Relaxed structures from a DFT study of atomic Ni adsorbed on Ni/Si-terminated NiSi(010) (axes b < a < c)

They can include metastable forms and reference structures, such as a clean host or a free molecule. Learned potentials proposed many of the starting structures, and made any amorphous part.

A slab (Ni41Si40), relaxed in rev-vdW-DF2 with the first 32 atoms held:
81
Lattice="11.2008 0 0 -5.6004 10.3126 0 0 0 20" pbc="T T F"
Ni 1.742 0.04 6
Ni 7.342 0.04 6
Si -0.473 0.931 6
Si 5.128 0.931 6
Ni 1.058 2.618 6
Ni 6.659 2.618 6
Si 3.273 3.509 6
Si 8.873 3.509 6
Ni 1.742 5.196 6
Ni 7.343 5.196 6
Si -0.473 6.087 6
Si 5.128 6.087 6
Ni 1.058 7.774 6
Ni 6.659 7.774 6
Si -2.328 8.666 6
Si 3.273 8.666 6
Si 2.328 1.647 7.682
Si 7.928 1.647 7.682
Ni -1.058 2.538 7.682
Ni 4.542 2.538 7.682
Si 0.473 4.225 7.682
Si 6.073 4.225 7.682
Ni -1.742 5.117 7.682
Ni 3.858 5.117 7.682
Si -3.273 6.803 7.682
Si 2.328 6.803 7.682
Ni -1.058 7.695 7.682
Ni 4.542 7.695 7.682
Si 0.473 9.382 7.682
Si 6.073 9.382 7.682
Ni -1.742 10.273 7.682
Ni 3.858 10.273 7.682
Si 5.151 0.93 9.332
Ni 1.049 2.625 9.349
Si 3.252 3.518 9.337
Si -2.341 8.663 9.341
Ni 1.74 0.046 9.356
Ni 7.358 0.055 9.35
Si -0.479 0.944 9.368
Ni 6.663 2.632 9.359
Si 8.866 3.522 9.356
Ni 1.741 5.211 9.368
Ni 7.339 5.206 9.359
Si -0.467 6.082 9.371
Si 5.126 6.108 9.354
Ni 1.058 7.785 9.362
Ni 6.657 7.788 9.36
Si 3.272 8.686 9.362
Si 2.359 1.645 11.016
Ni -1.106 2.534 11.041
Ni 4.529 2.527 10.963
Si 0.486 4.173 11.026
Si 6.026 4.24 11.014
Ni -1.741 5.119 11.039
Ni 3.846 5.139 11.014
Si -3.258 6.796 11.037
Ni -1.07 7.698 11.026
Ni 4.519 7.727 11.032
Si 0.466 9.389 11.016
Si 6.08 9.387 11.049
Ni -1.724 10.257 10.991
Si 7.907 1.636 11.059
Si 2.314 6.803 11.072
Ni 3.895 10.309 11.091
Ni 1.791 0.072 12.576
Ni 7.299 0.078 12.593
Ni 6.522 2.636 12.552
Ni 1.729 5.175 12.6
Ni 7.263 5.255 12.575
Ni 6.666 7.805 12.57
Ni 1.073 7.862 12.595
Si 5.135 0.858 12.684
Si -0.31 0.967 12.681
Ni 1.224 2.625 12.674
Si 8.587 3.438 12.719
Si 3.319 3.497 12.681
Si 5.145 6.103 12.674
Si -2.392 8.621 12.694
Si 3.198 8.674 12.683
Si -0.428 6.243 12.767
Ni -0.585 4.099 13.101

A slab (Ni41Si40), relaxed in rev-vdW-DF2 with the first 32 atoms held:
81
Lattice="11.2008 0 0 -5.6004 10.3126 0 0 0 20" pbc="T T F"
Ni 1.742 0.04 6
Ni 7.342 0.04 6
Si -0.473 0.931 6
Si 5.128 0.931 6
Ni 1.058 2.618 6
Ni 6.659 2.618 6
Si 3.273 3.509 6
Si 8.873 3.509 6
Ni 1.742 5.196 6
Ni 7.343 5.196 6
Si -0.473 6.087 6
Si 5.128 6.087 6
Ni 1.058 7.774 6
Ni 6.659 7.774 6
Si -2.328 8.666 6
Si 3.273 8.666 6
Si 2.328 1.647 7.682
Si 7.928 1.647 7.682
Ni -1.058 2.538 7.682
Ni 4.542 2.538 7.682
Si 0.473 4.225 7.682
Si 6.073 4.225 7.682
Ni -1.742 5.117 7.682
Ni 3.858 5.117 7.682
Si -3.273 6.803 7.682
Si 2.328 6.803 7.682
Ni -1.058 7.695 7.682
Ni 4.542 7.695 7.682
Si 0.473 9.382 7.682
Si 6.073 9.382 7.682
Ni -1.742 10.273 7.682
Ni 3.858 10.273 7.682
Ni 7.347 0.047 9.349
Si -0.456 6.099 9.339
Si 5.145 6.1 9.339
Si 3.271 8.677 9.347
Ni 1.75 0.046 9.359
Si -0.46 0.946 9.352
Si 5.135 0.936 9.353
Ni 1.058 2.631 9.37
Ni 6.66 2.626 9.365
Si 3.261 3.508 9.351
Si 8.867 3.507 9.356
Ni 1.739 5.204 9.372
Ni 7.345 5.203 9.351
Ni 1.06 7.788 9.355
Ni 6.663 7.791 9.35
Si -2.329 8.672 9.353
Si 7.943 1.634 11.039
Ni 4.527 2.541 11.03
Si 6.052 4.224 11.023
Ni -1.727 5.124 10.977
Ni 3.866 5.13 10.995
Si -3.266 6.801 11.038
Si 2.349 6.824 11.034
Ni -1.069 7.688 11.03
Ni 4.537 7.706 11.021
Si 0.468 9.369 11.036
Si 6.085 9.363 11.049
Ni -1.717 10.269 11.034
Ni 3.888 10.282 11.02
Si 2.341 1.627 11.05
Ni -1.085 2.549 11.062
Si 0.442 4.234 11.056
Ni 1.759 0.048 12.591
Ni 7.346 0.068 12.573
Ni 1.064 2.654 12.57
Ni 6.669 2.653 12.561
Si 3.187 3.502 12.648
Ni 7.299 5.239 12.578
Ni 1.753 5.25 12.552
Si 5.184 6.069 12.638
Ni 1.085 7.824 12.587
Ni 6.671 7.793 12.609
Si -0.369 0.902 12.654
Si 5.217 0.911 12.663
Si 8.803 3.484 12.723
Si -0.39 6.098 12.712
Si -2.383 8.608 12.698
Si 3.22 8.655 12.68
Ni -1.969 5.256 13.96
